{"compound": "CaSeO4", "space_group": "Cmce", "method": "DFT (PBEsol)", "formation energy from the elements [eV atom⁻¹]": -1.73, "experiment": "CaSeO4 (phase not stated): formation enthalpy = -265.25 kcal/mol (298 K)"}
{"compound": "Zr5Ag", "space_group": "#123", "system": "(101) face, 12.2 Å film", "method": "DFT (PBEsol)", "electronic density of states near the Fermi level (within about 0.2 eV) [states/eV per atom]": 1.156}
{"compound": "Zr3NbPd2", "system": "(110) slab, about 10 Å thick ({110} on the underlying cubic axes), with Pt for the outermost Pd", "method": "hybrid DFT (HSE06)", "electron work function [eV]": 3.97}
{"compound": "SrIn2N2", "space_group": "#194", "system": "(11-20) face, 7.0 Å film", "method": "DFT (r2SCAN)", "IP [eV]": 3.33}
{"compound": "Ga2SiS", "space_group": "#122", "method": "DFT (PBEsol)", "V/N [A^3/atom]": 21.3}
{"compound": "Zn6Cd2SeTe7", "space_group": "Pmm2", "method": "Stillinger-Weber (force field)", "isotropic shear modulus μ (Hill approximation) [GPa]": 23.92, "Hill-averaged Young's modulus [GPa]": 63.16, "max. Γ phonon freq. (computed cell) [cm^-1]": 292.9, "mixing energy relative to Zn8SeTe7 and Cd8SeTe7 in the Pmm2 structure [meV per atom]": 19.19, "ν_VRH": 0.320, "polycrystalline longitudinal sound velocity [km/s]": 3.980}
{"compound": "TaNi2Al", "space_group": "Fm-3m", "system": "(110) surface, 12.6 Å film", "method": "DFT-LDA", "electronic density of states near the Fermi level (within about 0.2 eV) [states/eV per atom]": 0.648}
{"compound": "MgAuSb", "space_group": "F-43m", "system": "(110) surface, 9.1 Å film", "method": "v2-sregTM", "electronic density of states near the Fermi level (within about 0.2 eV) [states/eV per atom]": 0.157}
{"compound": "Cr2Ti4TaNbN8", "space_group": "C2/m", "method": "DFT (r2SCAN)", "magnetic moment per atom [μB/atom]": 0.26}
{"compound": "ordered MoS1.5Te0.5", "space_group": "#10", "method": "optB86b-vdW", "calculated maximum bandgap in the neighbourhood of the Fermi energy [eV]": 0.478, "calculated electronic gap between occupied and empty levels [eV]": 0.478}
{"compound": "SrYCuSe3", "space_group": "P21/m", "method": "DFT (r2SCAN)", "average electron effective mass [m_e]": 0.50}
{"compound": "AgCu3V4O12", "space_group": "#204", "method": "DFT (PBEsol)", "electronic density of states near the Fermi level (within about 0.4 eV) [states/eV per atom]": 0.391}
{"compound": "NaAgCl6", "space_group": "#2", "system": "point defect S_Cl (3-fold site), 1 in 24", "method": "r²SCAN+rVV10", "total spin moment per cell [Bohr magnetons]": 1, "maximum site-projected spin moment [Bohr magnetons]": 0.627}
{"compound": "Ti4CuZn", "system": "(110) slab, about 10 Å thick, with Ni for the outermost Cu", "method": "hybrid DFT (HSE06)", "calculated bandgap energy [eV]": 0.00}
{"compound": "Zr3RuZn2", "space_group": "#164", "system": "(10-10) face, 4.0 Å film", "method": "DFT (r2SCAN)", "surface energy γ [J/m^2]": 1.86}
{"compound": "MnFe2Co3", "space_group": "Cmmm", "system": "(010) surface, 8.0 Å film", "method": "hybrid DFT (HSE06)", "calculated bandgap energy [eV]": 0.00}
{"compound": "SrPb3S4", "space_group": "#65", "method": "DFT (r2SCAN)", "a-axis lattice constant [Å]": 8.486, "b-axis lattice constant [Å]": 11.99, "c [Å]": 4.239}
{"compound": "Rh4InSn6", "space_group": "#121", "method": "vdW-DF2", "electronic density of states near the Fermi level (within about 0.4 eV) [states/eV per atom]": 0.395}
{"compound": "TiNbWAl5", "space_group": "#123", "method": "hybrid DFT (HSE06)", "electronic density of states near the Fermi level (within about 0.4 eV) [states/eV per atom]": 0.387}
{"compound": "Ca6Sc2Cu5Au3", "space_group": "#107", "method": "WC", "calculated bandgap energy [eV]": 0.00}
{"compound": "LaRhSb2", "system": "(100) slab, about 13 Å thick (on the ordered crystal's own axes), with Lu for the outermost La", "method": "N12", "electron work function [eV]": 3.80}
{"compound": "Ga6Al2N5P3", "space_group": "#8", "method": "DFT (r2SCAN)", "a-axis lattice constant [Å]": 12.77, "b-axis lattice constant [Å]": 3.409, "c [Å]": 11.79}
{"compound": "La2AlGe2", "space_group": "#127", "system": "neutral point defect H_i, 30-atom cell, from the pure elements", "method": "DFT (r2SCAN)", "formation enthalpy [eV]": -0.23}
{"compound": "RhPd3As8", "space_group": "#148", "system": "point defect Au_Pd, 1 in 6", "method": "DFT (r2SCAN)", "substitution energy [eV]": 0.67}
{"compound": "MgNb2S4", "space_group": "#58", "system": "(100) face, 14.3 Å film", "method": "hybrid DFT (HSE06)", "remark": "doubtful: the run may have ended in a false, metastable or unconverged electronic or spin state", "CBM depth below vacuum [eV]": 4.48}
{"compound": "Sr2ZnO2I2", "space_group": "#139", "system": "two-dimensional (2D) nanosheet, 2 layers", "method": "DFT (PBEsol)", "CBM depth below vacuum [eV]": 3.74}
{"compound": "VRu4Ge3", "space_group": "#139", "system": "(100) face, 10.6 Å film", "method": "r²SCAN+D3(BJ)-ATM", "remark": "doubtful", "electronic density of states near the Fermi level (within about 0.2 eV) [states/eV per atom]": 0.327}
{"compound": "CuFeI4", "space_group": "#5", "system": "point defect Mn_Fe, 1 in 6", "method": "DFT-LDA", "total spin moment per cell [Bohr magnetons]": 1, "maximum site-projected spin moment [Bohr magnetons]": 3.958}
{"compound": "Nb5Ru", "space_group": "#123", "system": "(110) face, 9.1 Å film", "method": "DFT (r2SCAN)", "electron work function [eV]": 4.41}
{"compound": "Nb2Sn2Te5SSe2", "space_group": "#8", "method": "r²SCAN+rVV10", "average S nearest-neighbor distance [Å]": 2.407, "average Te nearest-neighbor distance [Å]": 2.827}
{"compound": "LaOAt", "space_group": "#129", "method": "HSE06+D3", "calculated bandgap energy [eV]": 4.25}
{"compound": "Hg4N2ICl", "space_group": "#194", "method": "hybrid DFT (HSE06)", "calculated bandgap energy [eV]": 2.03}